Computed values

* CaMgC3 (Pmn21): PET-MAD-S 1.6 (machine-learned potential) V/N 14.6 Å3/atom
* MoCuZn2 (P4/mmm, no. 123): PET-OMAD-S (machine-learned potential) Voigt–Reuss–Hill shear modulus 42.46 GPa, Young's modulus (Voigt–Reuss–Hill average) 116.9 GPa, c11 245.7 GPa, c12 108.9 GPa, c13 139.8 GPa, c33 168.4 GPa
* Ti5TaAu2 (P-4m2, no. 115): r²SCAN average DOS within approximately ±0.2 eV of the Fermi level 0.717 states/eV per atom
* ZrSn2S2Se4 (P3m1, no. 156): HSE06+D3(BJ) V/N 23.5 Å3/atom